We ran RPBE//rev-vdW-DF2 on atomic N coadsorbed with acetylacetonate on Ir(111) (acac preadsorbed at 3.1 per nm²) (1.61 nm² cell, acac: acetylacetonate) (remark: the same calculation in rev-vdW-DF2 missed its lab check on clean surfaces; the layer rearranges into a lower form than its reference; the search may have missed a lower arrangement of the layer) and found that its formation energy relative to NH3(g) and H2(g) is 1.28 eV.

When SiH3 adsorbed on Ni/Si-terminated NiSi(111) precovered with 1.3 iPr-amd per nm² (1.54 nm² cell, iPr-amd: N,N'-diisopropylacetamidinate) is calculated with rev-vdW-DF2 (remark: this method missed its lab check on clean surfaces), the formation energy relative to SiH4(g) and H2(g) is -0.75 eV.

We ran rev-vdW-DF2 on COOH adsorbed on the (0001) face of ruthenium after preadsorption of 1.9 C5H4CH3 groups per nm² (1.59 nm² cell) (remark: this method missed its lab check on clean surfaces) and found that its ΔE_form with H2O, CH4 and H2 gases as the energy reference is 0.85 eV.

We ran optB88-vdW//rev-vdW-DF2 on H atom adsorbed on Rh(211) at a H precoverage of 11.2 nm⁻² (1.78 nm² cell) (remark: the same calculation in rev-vdW-DF2 missed its lab check on clean surfaces) and found that its reaction energy of formation from gaseous H2 is -0.40 eV.

When interstitial C near the interface of SiO2 on 4H-SiC(11-20) (2.5 Å into the amorphous SiO2 from interface 2, bonded to 2 O + 1 Si at charge +2, bonded to 2 O + 1 Si at charge -2, Fermi level at the VBM of 4H-SiC, against graphite) is calculated with HISS (remark: one site in one model; includes a wider rearrangement of the stack; the defect moves or rebonds away from this site; not checked against measurements), the ΔE_f, charge state +1 is 1.94 eV.

When PF2 on Al-terminated NiAl(100) is calculated with RPBE//rev-vdW-DF2 (remark: the same calculation in rev-vdW-DF2 missed its lab check; an adsorbate has partly split), the ΔE_form with HF, PH3 and H2 gases as the energy reference is -2.46 eV.

When CHOH adsorbed on Al/Cu-terminated θ-CuAl2(101) is calculated with rev-vdW-DF2 (remark: this method missed its lab check), the ΔE_form with CH4, H2O and H2 gases as the energy reference is 1.81 eV.

We ran rev-vdW-DF2 on CHCO adsorbed on the Al/Ru termination of RuAl(110) (remark: this method missed its lab check) and found that its ΔE_form with CH4, H2O and H2 gases as the energy reference is 2.34 eV.